| compound | symmetry | system | method | remark | result |
|---|---|---|---|---|---|
| VMgO$_{3}$ | #148 | magnetic ordering: ferromagnetic | r2SCAN-L | - | net magnetization 0.20 μB/atom |
| PbIrZr | #189 | - | r2SCAN+SOC | - | average volume per atom 20.0 Å³/atom |
| rubidium lithium molybdate | #159 | biaxially strained by +0.5% in the (0001) plane | PBEsol | doubtful | average electron effective mass 4.50 m0 |
| Al$_{2}$FeLa$_{3}$O$_{9}$ | #65 | - | PET-OMat-S (machine-learned potential) | - | average volume per atom 11.2 Å³/atom |
| POF | #4 | +2.4% [001] uniaxial strain | revM06 | - | calculated minimum direct energy gap 7.411 eV |
| C$_{10}$H$_{4}$Br$_{4}$N$_{2}$ | #9 | P = 2 GPa | HSE06+D3(BJ) | - | calculated bandgap 4.03 eV |
| K2MnF4 | Fmmm | on the lattice of Rb2MnF4 | PBEsol | - | average electron effective mass 0.54 m0 |
| Zn$_{3}$Be$_{3}$SeTe$_{5}$ | #156 | - | r2SCAN | - | formation energy from the elements -0.54 eV/atom |
| XeF4 | I4/m | at 2 GPa | rVV10 | without LO-TO splitting | highest phonon wavenumber at q = 0 (without LO–TO splitting) 494 cm⁻¹ |
| Bi$_{2}$Ba$_{2}$O$_{7}$ | #12 | biaxially strained by -1.2% in the (010) plane | LDA | - | calculated bandgap 0.89 eV |
| ordered As$_{2}$Se$_{0.5}$S$_{0.5}$ | #164 | - | LDA | - | mean density of states in a window of roughly ±0.4 eV centred on E$_{F}$ 0.401 states/eV per atom |
| AlAgSTe | #5 | atomic ordering with C2 symmetry | HSE06@PBE | - | calculated bandgap 1.95 eV |
| AgAu$_{5}$P | #123 | - | PET-OMat-S (machine-learned potential) | - | formation energy from the elements 0.05 eV/atom |
| LuKTe$_{2}$ | #166 | in the unit cell of KGdTe$_{2}$ | HSE06 | - | calculated minimum direct energy gap 3.202 eV |
| ZrWMn4 | F-43m | - | SevenNet-l3i5 (machine-learned potential) | - | shear modulus (VRH average) 23.63 GPa; VRH Young's modulus 68.60 GPa; second-order elastic constant C$_{11}$ 277.4 GPa; second-order elastic constant C$_{12}$ 214.6 GPa; second-order elastic constant C$_{44}$ 19.51 GPa; Voigt-Reuss-Hill Poisson ratio ν$_{VRH}$ 0.452 |
| WZrN$_{2}$ | #174 | - | MACE-MPA-0 (machine-learned potential) | - | second-order elastic constant C$_{11}$ 238.5 GPa; second-order elastic constant C$_{12}$ 279.9 GPa; second-order elastic constant C$_{13}$ 168.8 GPa; second-order elastic constant C$_{33}$ 385.7 GPa; second-order elastic constant C$_{44}$ 84.60 GPa |
| Ta$_{2}$BiGaO$_{8}$ | #8 | - | mBJ | - | calculated minimum direct energy gap 3.877 eV |
| Ga$_{6}$TeSe$_{2}$S$_{3}$ | #156 | - | PET-OMat-S+D3(BJ) (machine-learned potential) | - | formation energy from the elements -0.56 eV/atom |
| PtNiFe$_{2}$Ge$_{8}$ | #71 | in the unit cell of Fe$_{2}$CoNiGe$_{8}$ | r2SCAN | - | net magnetization 0.17 μB/atom |
| InNaCs$_{2}$ClF$_{5}$ | #107 | - | PET-OMat-S+D3(BJ) (machine-learned potential) | - | second-order elastic constant C$_{44}$ 13.34 GPa; Voigt-Reuss-Hill Poisson ratio ν$_{VRH}$ 0.300; v$_{L}$ (polycrystal) 3.304 km s⁻¹; transverse acoustic velocity v$_{T}$ in polycrystalline form 1.765 km s⁻¹; θ$_{D}$ from the mean sound velocity 215.3 K |
| Fe$_{6}$BSi$_{2}$ | #189 | - | MS-PBEl | - | net magnetization 1.41 μB/atom |
| Ir$_{4}$VSc$_{3}$ | #166 | - | rev-vdW-DF2 | - | net magnetization 0.23 μB/atom |
| Ni$_{5}$Nb$_{3}$Ti$_{2}$ | #123 | - | PBEsol | - | frequency of the lowest Γ-point optical mode (negative values denote imaginary frequencies) 60.82 cm⁻¹ |
| GaTlSeTe | #187 | - | r2SCAN+D3(BJ) | - | calculated density 6.589 g/cm3; average nearest-neighbor distance 2.665 Å; lattice constant a 4.068 Å; lattice constant c 16.91 Å; mean distance d$_{avg}$ of the 4 nearest atoms from the Tl site 2.838 Å |
| KNaCdSnS4 | I-4 | +2.25% shear strain between [100] and [001] | PBEsol | - | average electron effective mass 0.28 m0 |
| ZrSiC$_{2}$ | #160 | - | rev-vdW-DF2 | - | average volume per atom 14.0 Å³/atom |
| Bi$_{2}$LiK$_{4}$Cs | #156 | - | PBEsol | - | average volume per atom 42.7 Å³/atom |
| PtLiRbF$_{6}$ | #163 | - | SCAN+rVV10 | doubtful: it includes the strain energy of another functional's geometry | formation energy from the elements -2.39 eV/atom |
| LaMnGe | P4/nmm | +1% uniaxial strain along [001] | LDA | - | net magnetization 0.52 μB/atom |
| magnesium acetylide | #136 | biaxially strained by -1.5% in the (100) plane | r2SCANh | - | calculated bandgap 3.59 eV |
| NbZrSr$_{2}$O$_{6}$ | #12 | - | SevenNet-0 (machine-learned potential) | without LO-TO splitting | highest phonon wavenumber at q = 0 (without LO–TO splitting) 673 cm⁻¹ |
| FeRh$_{8}$ | #139 | P = 4 GPa | PBEsol | - | mean density of states in a window of roughly ±0.2 eV centred on E$_{F}$ 1.222 states/eV per atom; spin polarization around the Fermi energy 16.89 %; largest on-site spin moment 2.405 μB |